First-principles data

Task: estimate the HSE06 result for Ir on Ti's site in rutile TiO2 (P42/mnm) (charge 0, spin 1/2, about C2h symmetry, nucleus: Ti with 6 O at 1.92 to 1.99 Å, 3.59 Å from the atom with the most spin, mean of 4 alike) (remark: hardly checked against measurements for such a metal).
Answer: principal value of A(⁴⁷Ti) with the smallest magnitude 0.25 MHz, principal value of A(⁴⁷Ti) with the second-largest magnitude 0.51 MHz, principal value of A(⁴⁷Ti) with the largest magnitude 0.72 MHz and core-polarization (CP) term of the ⁴⁷Ti contact hyperfine interaction 0.18 MHz